Simulation summary

formula, space group, system, method, atomic volume [Å³/atom]
francium cesium lead fluoride FrCsPb2F6, "Fm-3m, #225", -2.4% (111) biaxial strain, DFT-r2SCAN, 22.3
Al2BP3, I-4m2, -, DFT-r2SCAN, 17.4
CsNdS2, P63/mmc, at 2 GPa, LDA+U, 27.8
ZrTaV2Ge2, P4mm, -, PET-OMat-S (machine-learned potential), 16.2